First-principles data

formula; system; method; remark; result
adsorbate-free Ru(0001); "surface Ru atom (bonded to 9 Ru, and to Al of the adsorbate; level with the adsorbate-free surface's top heavy atom) beside intact adsorbed AlCl3, adsorbed at a surface density of 0.99 × 10¹⁴ per cm²"; PBEsol ΔSCF on r2SCAN+rVV10 geometries; "its lab check passed, but had no case like this; at best metastable, as a reacted form is lower"; "core-level Ru 3d5/2 binding energy (from the Fermi level, calibrated to one measured line) 279.54 eV; core-level Ru 3d5/2 binding-energy shift (relative to the substrate's own line) -0.46 eV"
adsorbate-free Co(0001); "Ru atom (in C10H9Ru; bonded to 10 C) of reacted RuCp2 (split into C10H9Ru (on Co) and H (on Co)), adsorbed at a surface density of 1.19 × 10¹⁴ per cm²"; RPBE ΔSCF on r2SCAN+rVV10 geometries; "its lab check passed, but had no case like this; its calibration, in a metal, may not carry over; other products may be lower; less sure for a transition metal in a compound"; core-level Ru 3d5/2 binding energy (from the Fermi level, calibrated to one measured line) 280.43 eV
RuAl(110) (clean surface); "surface Ru atom (bonded to 6 Al and 4 Ru, and to 2 C of the adsorbate; 0.2 Å above the adsorbate-free surface's top heavy atom) beside intact adsorbed tricarbonyl(1,3-cyclohexadiene)ruthenium, adsorbed at a surface density of 1.00 × 10¹⁴ per cm²"; PBEsol ΔSCF on r2SCAN+rVV10 geometries; "its lab check passed, but had no case like this; its calibration, in a metal, may not carry over"; core-level Ru 3d5/2 binding energy (from the Fermi level, calibrated to one measured line) 279.24 eV